Calculated properties

amorphous 1:3:2 indium-gallium-zinc oxide, O atom (bonded to 1 In and 2 Ga; 3.81 Å from the defect) at an O vacancy holding one H (charge +1; as H on metal; the missing O was bonded to 1 In, 1 Ga and 1 Zn; nearest metals Zn at 1.8 Å, In at 2.2 Å, Ga at 2.7 Å, Zn at 3.3 Å and Zn at 3.7 Å)
functional: LAK on r2SCAN geometries
remark: such values missed their lab check; a learned potential made the glass
electric quadrupole coupling constant C_Q of the O-17 nucleus: 5.60 MHz

In-Zn-O in the amorphous phase (In:Zn at. ratio 2:1), O atom (bonded to 4 In at 2.14 to 2.28 Å) (the 2nd highest in coupling of 3 such), melt-quench model no. 1, without defects
functional: r2SCAN with semicore states
remark: such values missed their lab check; a learned potential made the glass
electric quadrupole coupling constant C_Q of the O-17 nucleus: -1.47 MHz